{"formula": "orthorhombic Hf4CN", "sg": "No. 65", "xc": "optB88-vdW", "remark": "doubtful: it includes the strain energy of another functional's geometry", "formation energy from the elements [eV per atom]": -1.10}
{"formula": "tetragonal LaCrCl2F4", "sg": "No. 139", "case": "moments aligned ferromagnetically", "xc": "r2SCAN+rVV10", "formation energy from the elements [eV per atom]": -3.16}
{"formula": "trigonal Sn3Se4Te2", "sg": "No. 156", "xc": "TM", "remark": "doubtful: it includes the strain energy of another functional's geometry", "formation energy from the elements [eV per atom]": -0.14}
{"formula": "Rh3Ga", "sg": "Fm-3m", "xc": "WC", "remark": "doubtful", "formation energy from the elements [eV per atom]": -0.15}
{"formula": "trigonal Sb2CuCS2", "sg": "No. 156", "xc": "DFT-r2SCAN", "formation energy from the elements [eV per atom]": 0.39}
{"formula": "trigonal TiSn2S6", "sg": "No. 162", "xc": "MS2", "remark": "doubtful: it includes the strain energy of another functional's geometry", "formation energy from the elements [eV per atom]": -0.76}
{"formula": "tetragonal Au4S3", "sg": "No. 141", "xc": "PET-OMat-S (machine-learned potential)", "formation energy from the elements [eV per atom]": -0.03}
{"formula": "rhombohedral Cd7BeSeTe7", "sg": "No. 160", "xc": "DFT-HSE06", "remark": "doubtful: it includes the strain energy of another functional's geometry", "formation energy from the elements [eV per atom]": -0.55}
{"formula": "BeAg2SnS4", "sg": "I-42m", "xc": "PET-MAD-S 1.6 (machine-learned potential)", "formation energy from the elements [eV per atom]": -0.55}
{"formula": "orthorhombic VWCr4", "sg": "No. 51", "xc": "PET-OMat-S (machine-learned potential)", "formation energy from the elements [eV per atom]": 0.06}
{"formula": "CaMoF6", "sg": "R-3m", "xc": "DFT-r2SCAN", "formation energy from the elements [eV per atom]": -3.17}
{"formula": "tetragonal BaPtPb3", "sg": "No. 107", "xc": "vdW-DF-C09", "formation energy from the elements [eV per atom]": -0.46}
{"formula": "SrTa2Nb2O11", "sg": "Cm", "xc": "DFT-HSE06", "formation energy from the elements [eV per atom]": -2.96}
{"formula": "tetragonal MgNi2Al", "sg": "No. 123", "xc": "TM", "remark": "doubtful: it includes the strain energy of another functional's geometry", "formation energy from the elements [eV per atom]": -0.39}
{"formula": "MgScSi6", "sg": "P4/mmm", "xc": "DFT-r2SCAN", "formation energy from the elements [eV per atom]": 0.14}
{"formula": "monoclinic CsZn2I5", "sg": "No. 5", "xc": "DFT-r2SCAN", "formation energy from the elements [eV per atom]": -1.14}